DFT results

With r2SCAN meta-GGA, we obtain for a Ga atom (bonded to 4 O; 2.86 Å from the defect) at an O vacancy holding two H (charge +2; as one H on metal and a hydroxyl; the missing O was bonded to 2 Ga and 2 Zn; nearest metals Ga at 1.8 Å, Zn at 2.6 Å, Zn at 2.9 Å, Ga at 3.0 Å and Zn at 3.1 Å) in amorphous GaZnO_x (Ga/Zn = 1/1) (remark: not checked against measurements; a learned potential made the glass; without the cell's charged background, about 0.2 eV higher per unit of positive charge; with the core hole its sign may differ) an initial-state gallium 1s core-electron binding energy minus its mean value in the film without defects of -0.10 eV and an initial-state Ga 1s core-level binding energy shift relative to the same atom in the defect-free structure of 0.10 eV.

With r2SCAN meta-GGA, we obtain for a Ga atom (neighbours O at 1.85, 1.91, 1.93 and 2.06 Å; H at 1.63 Å; nearest metal Ga at 2.92 Å; 1.63 Å from the defect) at an O vacancy holding two H (charge +2; as one H on metal and a hydroxyl; the missing O was bonded to 3 Ga; nearest metals Ga at 1.8 Å, Ga at 1.9 Å, Ga at 2.2 Å, Ga at 2.8 Å and Ga at 2.9 Å) in Ga2O3 in the amorphous state (remark: not checked against measurements; a learned potential made the glass; without the cell's charged background, about 0.2 eV higher per unit of positive charge; with the core hole its sign may differ) an initial-state gallium 1s core-electron binding energy minus its mean value in the film without defects of 0.47 eV and an initial-state Ga 1s core-level binding energy shift relative to the same atom in the defect-free structure of 0.48 eV.